1. Zr3NbCu2 in P4/mmm, W substituting for Nb, 1 in 4: HSE06 hybrid DFT (remark: doubtful: it includes the strain energy of another functional's geometry) substitution energy E_sub 0.1 eV
2. CaHSBr in P63mc, Cl substituting for Br, 1 in 18: r2SCAN+D4 substitution energy E_sub -0.3 eV
3. TaW2SnS8 in P3m1, neutral W vacancy (site 1 of 2), 36-atom cell: r2SCAN+rVV10 mean outward relaxation of the nearest neighbours around the defect 0.087 Å, largest displacement magnitude among host-lattice atoms 0.329 Å
4. Nb2Mo2S3Se5 in #8, P-for-Se substitution (P_Se) (site 1 of 5), 1 in 15: r2SCAN+D3(BJ) unit-cell edge length a 15.81 Å, cell parameter along the b axis 3.335 Å, unit-cell parameter c 11.54 Å, average of the 3 shortest interatomic distances from the doping site 2.417 Å, ΔV_atom/V_atom -0.542 %
5. LaFI2, Bi-for-La substitution (Bi_La) in a sheet, 1 in 9: HSE06 hybrid DFT calculated largest energy gap near the Fermi level 3.803 eV, calculated gap between the highest occupied and lowest unoccupied levels 3.803 eV
6. TaW2Mo3C3 in #8: OFR2 density of electronic states g(E) within roughly 0.4 eV on either side of the Fermi level 0.460 states/eV per atom
7. MgI2 in #166, isolated sheet, 1 layer: HISS electron affinity 2.4 eV
8. CaZrAsPO8 in #8: MACE-MPA-0 (machine-learned potential) ΔH_f -2.6 eV/atom
9. hafnon (HfSiO4): OFR2 ΔH_f -3.3 eV/atom [measured: formation enthalpy = -2050.6 kJ/mol (hafnon (zircon structure), 298 K, drop solution calorimetry)]
10. Al2C in P63/mmc, Zn substituting for Al, 1 in 36: r2SCAN meta-GGA unit-cell edge length a 3.134 Å, unit-cell parameter c 9.289 Å, average of the 3 shortest interatomic distances from the doping site 2.222 Å, ΔV_atom/V_atom 0.372 %
11. Y2ZnAl in #38: r2SCAN meta-GGA density of electronic states g(E) within roughly 0.4 eV on either side of the Fermi level 0.886 states/eV per atom
12. SrPb3Te4 in #65, neutral missing Sr atom (v_Sr), 32-atom cell: DFT (PBEsol) (remark: doubtful) net μ_spin per cell 0.196 μ_B, maximum site-projected spin moment 0.029 μ_B
13. ceria (CeO2) in Fm-3m, (111) surface, 12.5 Å film: HSEsol electron affinity 3.8 eV [measured: CeO2 (Fm-3m): electron affinity = 4 eV (from conduction band minimum versus vacuum)]
14. HfW2C2 in #166, neutral W interstitial (W_i), 35-atom cell: r2SCAN meta-GGA largest displacement magnitude among host-lattice atoms 0.386 Å
15. HfTiC2 in #160, N-for-C substitution (N_C) (site 8 of 8), 4.17% N: DFT (PBEsol) density of electronic states g(E) within roughly 0.4 eV on either side of the Fermi level 0.158 states/eV per atom
16. Ba2NiSbO6 in #225, Si-for-Sb substitution (Si_Sb), 1 in 4: r2SCAN meta-GGA density of electronic states g(E) within roughly 0.4 eV on either side of the Fermi level 0.286 states/eV per atom
17. palmierite-type Ba3V2O8, Er-for-vanadium substitution (Er_V), 1 in 8: r2SCAN meta-GGA (remark: doubtful: it includes the strain energy of another functional's geometry) substitution energy E_sub 4.6 eV
18. In2S3 in #11, (010) facet, 13.6 Å film: DFT-LDA calculated minimum direct energy gap 1.109 eV [measured: bulk In2S3 (β, I41/amd): smallest direct gap = 2.03 eV (300 K, optical)]
19. HgGa4P4Se in #160, (11-20) facet, 3.9 Å film: HSE06 hybrid DFT electron affinity 3.7 eV
20. Pt4SSe4Te3 in #6, isolated sheet, 1 layer: r2SCAN+D3(BJ) (remark: doubtful) electron affinity 4.4 eV
21. CaMgTaN3 in P21/m: DFT (PBEsol) (remark: without LO-TO splitting) highest-frequency Γ mode without LO–TO splitting 718 1/cm
22. Ba4AgGe in #15, (001) facet, 6.2 Å film: r2SCAN+SOC (remark: doubtful: it includes the strain energy of another functional's geometry) surface energy per unit area 0.3 J m-2
23. Ba4SbS2 in P21/m, neutral Sb-on-S antisite, 28-atom cell: DFT-LDA density of electronic states g(E) within roughly 0.4 eV on either side of the Fermi level 0.481 states/eV per atom
24. MgSc6Sn in P-6m2: DFT-LDA V/N 22 A^3/atom
25. SrPb2Te2Se in #5: mBEEF hole eff. mass (directional harmonic avg.) 0.232 m0
26. SnGe2Si3N8 in #44, neutral missing N atom (v_N) (next to 2 Ge and 2 Si), 28-atom cell: N12 (remark: doubtful) calculated largest energy gap near the Fermi level 0.345 eV
27. K2Cd3SnP4 in #8, (010) facet, 4.3 Å film: r2SCAN meta-GGA ionisation energy 3.5 eV
28. Zr6Sn2Ge in P-62m: r2SCAN meta-GGA density of electronic states g(E) within roughly 0.4 eV on either side of the Fermi level 0.538 states/eV per atom
29. NiPt in #156, (11-20) facet, 8.0 Å film: HSE06 hybrid DFT density of electronic states g(E) within roughly 0.2 eV on either side of the Fermi level 0.337 states/eV per atom, spin polarisation of the electronic states near the Fermi level -38.10 %, maximum site-projected spin moment 1.440 μ_B
30. SrCuGe3 in #42: DFT-LDA density of electronic states g(E) within roughly 0.4 eV on either side of the Fermi level 0.233 states/eV per atom
31. Y3Sc5C2N2S4 in Cm: HISS V/N 16 A^3/atom
32. Ag2CdO4 in #15: RS-DDH calculated largest energy gap near the Fermi level 1.907 eV, calculated gap between the highest occupied and lowest unoccupied levels 1.907 eV